Compound; Space group; Functional; Formation energy [eV/atom]
PtC10N2H8Cl4; P-1; r2SCAN+rVV10; -0.15